Compound	Space group	Functional	Result
Ti2Ni2Cu	P4/mbm	r2SCAN	imaginary part of the dielectric constant due to interband transitions at 0.5 eV 68; imaginary part of the dielectric constant due to interband transitions at 0.75 eV 46; imaginary part of the dielectric constant due to interband transitions at 1 eV 35; imaginary part of the dielectric constant due to interband transitions at 1.25 eV 25; imaginary part of the dielectric constant due to interband transitions at 1.5 eV 22; imaginary part of the dielectric constant due to interband transitions at 2 eV 26
Mg5Rh2AgBi2	P4/mbm	r2SCAN	imaginary part of the dielectric constant due to interband transitions at 0.5 eV 108; imaginary part of the dielectric constant due to interband transitions at 0.75 eV 68; imaginary part of the dielectric constant due to interband transitions at 1 eV 59; imaginary part of the dielectric constant due to interband transitions at 1.25 eV 33; imaginary part of the dielectric constant due to interband transitions at 1.5 eV 26; imaginary part of the dielectric constant due to interband transitions at 2 eV 19
orthorhombic Hg2SnI2	Cmmm, No. 65	r2SCAN+rVV10	imaginary part of the dielectric constant due to interband transitions at 3 eV 7.6; imaginary part of the dielectric constant due to interband transitions at 5 eV 5.3
orthorhombic CaPtCu	Imma, No. 74	r2SCAN	imaginary part of the dielectric constant due to interband transitions at 0.5 eV 23; imaginary part of the dielectric constant due to interband transitions at 0.75 eV 41; imaginary part of the dielectric constant due to interband transitions at 1 eV 51; imaginary part of the dielectric constant due to interband transitions at 1.25 eV 38; imaginary part of the dielectric constant due to interband transitions at 1.5 eV 26; imaginary part of the dielectric constant due to interband transitions at 2 eV 16
VFe2Co	F-43m	r2SCAN	imaginary part of the dielectric constant due to interband transitions at 0.5 eV 48; imaginary part of the dielectric constant due to interband transitions at 0.75 eV 68; imaginary part of the dielectric constant due to interband transitions at 1 eV 37; imaginary part of the dielectric constant due to interband transitions at 1.25 eV 26; imaginary part of the dielectric constant due to interband transitions at 1.5 eV 30; imaginary part of the dielectric constant due to interband transitions at 2 eV 30
tetragonal HfTiCu4Al2	P4/mmm, No. 123	r2SCAN	imaginary part of the dielectric constant due to interband transitions at 3 eV 11; imaginary part of the dielectric constant due to interband transitions at 5 eV 13
ScNiRhCu	Pmmm	r2SCAN	imaginary part of the dielectric constant due to interband transitions at 0.5 eV 36; imaginary part of the dielectric constant due to interband transitions at 0.75 eV 20; imaginary part of the dielectric constant due to interband transitions at 1 eV 23; imaginary part of the dielectric constant due to interband transitions at 1.25 eV 16; imaginary part of the dielectric constant due to interband transitions at 1.5 eV 22; imaginary part of the dielectric constant due to interband transitions at 2 eV 31
Au2AgGa	P4/mmm	r2SCAN	imaginary part of the dielectric constant due to interband transitions at 3 eV 5.6; imaginary part of the dielectric constant due to interband transitions at 5 eV 4.4
Cu3NiS4	I-42m	r2SCAN	imaginary part of the dielectric constant due to interband transitions at 3 eV 2.7; imaginary part of the dielectric constant due to interband transitions at 5 eV 1.7
rhombohedral Ba3Cu3Si2	R-3m, No. 166	r2SCAN	imaginary part of the dielectric constant due to interband transitions at 3 eV 8.4; imaginary part of the dielectric constant due to interband transitions at 5 eV 6.4
rhombohedral Ac4Ir2S	R-3m, No. 166	r2SCAN+rVV10	imaginary part of the dielectric constant due to interband transitions at 0.5 eV 80; imaginary part of the dielectric constant due to interband transitions at 0.75 eV 43; imaginary part of the dielectric constant due to interband transitions at 1 eV 24; imaginary part of the dielectric constant due to interband transitions at 1.25 eV 22; imaginary part of the dielectric constant due to interband transitions at 1.5 eV 24; imaginary part of the dielectric constant due to interband transitions at 2 eV 10
trigonal CaLaPt2As2	P-3m1, No. 164	r2SCAN	imaginary part of the dielectric constant due to interband transitions at 3 eV 10; imaginary part of the dielectric constant due to interband transitions at 5 eV 6.5
rhombohedral Ca2Pd3Al	R-3m, No. 166	r2SCAN	imaginary part of the dielectric constant due to interband transitions at 3 eV 8.5; imaginary part of the dielectric constant due to interband transitions at 5 eV 5.0
hexagonal InNb6Te3Se5	P-6, No. 174	r2SCAN	imaginary part of the dielectric constant due to interband transitions at 3 eV 14; imaginary part of the dielectric constant due to interband transitions at 5 eV 13
Sr5Al6	P-6m2	r2SCAN	imaginary part of the dielectric constant due to interband transitions at 3 eV 10; imaginary part of the dielectric constant due to interband transitions at 5 eV 4.0
tetragonal LaNiRhSnAs	P4/nmm, No. 129	r2SCAN	imaginary part of the dielectric constant due to interband transitions at 0.5 eV 33; imaginary part of the dielectric constant due to interband transitions at 0.75 eV 51; imaginary part of the dielectric constant due to interband transitions at 1 eV 35; imaginary part of the dielectric constant due to interband transitions at 1.25 eV 25; imaginary part of the dielectric constant due to interband transitions at 1.5 eV 22; imaginary part of the dielectric constant due to interband transitions at 2 eV 17
tetragonal Ta4Nb5Au	P4/mmm, No. 123	r2SCAN	imaginary part of the dielectric constant due to interband transitions at 3 eV 16; imaginary part of the dielectric constant due to interband transitions at 5 eV 16
Ba5Al5Pb	P-6m2	r2SCAN	imaginary part of the dielectric constant due to interband transitions at 0.5 eV 16; imaginary part of the dielectric constant due to interband transitions at 0.75 eV 18; imaginary part of the dielectric constant due to interband transitions at 1 eV 29; imaginary part of the dielectric constant due to interband transitions at 1.25 eV 26; imaginary part of the dielectric constant due to interband transitions at 1.5 eV 19; imaginary part of the dielectric constant due to interband transitions at 2 eV 19
CaLaIn	P3m1	r2SCAN	imaginary part of the dielectric constant due to interband transitions at 3 eV 8.7; imaginary part of the dielectric constant due to interband transitions at 5 eV 3.7
monoclinic Ti6CN	C2/m, No. 12	r2SCAN	imaginary part of the dielectric constant due to interband transitions at 0.5 eV 25; imaginary part of the dielectric constant due to interband transitions at 0.75 eV 21; imaginary part of the dielectric constant due to interband transitions at 1 eV 30; imaginary part of the dielectric constant due to interband transitions at 1.25 eV 27; imaginary part of the dielectric constant due to interband transitions at 1.5 eV 27; imaginary part of the dielectric constant due to interband transitions at 2 eV 18
orthorhombic Th2NiB10	Pbam, No. 55	r2SCAN	imaginary part of the dielectric constant due to interband transitions at 3 eV 9.8; imaginary part of the dielectric constant due to interband transitions at 5 eV 10
cubic Ca4Pt7Ge6	Im-3m, No. 229	r2SCAN	imaginary part of the dielectric constant due to interband transitions at 0.5 eV 67; imaginary part of the dielectric constant due to interband transitions at 0.75 eV 77; imaginary part of the dielectric constant due to interband transitions at 1 eV 33; imaginary part of the dielectric constant due to interband transitions at 1.25 eV 29; imaginary part of the dielectric constant due to interband transitions at 1.5 eV 28; imaginary part of the dielectric constant due to interband transitions at 2 eV 21
orthorhombic LaNiGe2	Cmcm, No. 63	r2SCAN	imaginary part of the dielectric constant due to interband transitions at 3 eV 13; imaginary part of the dielectric constant due to interband transitions at 5 eV 9.8
orthorhombic HfTaMo6	Amm2, No. 38	r2SCAN	imaginary part of the dielectric constant due to interband transitions at 3 eV 20; imaginary part of the dielectric constant due to interband transitions at 5 eV 16